DFT results

Formula  Case  Functional  Remark  net per-cycle Mo growth at 200 °C [atoms/nm²]
Mo growth on Mo(111) by thermal ALD, half-cycle A: MoOCl4, half-cycle B: N2H4  doses: 10 Pa for 2 s then 100 Pa for 10 s, with 5 s purges  a mean-field microkinetic model on optB88-vdW//rev-vdW-DF2 (worse than guessing on published processes)  this model missed its lab check; saturation is unsure, as dense layers rebuild the surface; etching, with solid MoN favoured; that may be false, as this functional puts deposition too far uphill  -1.0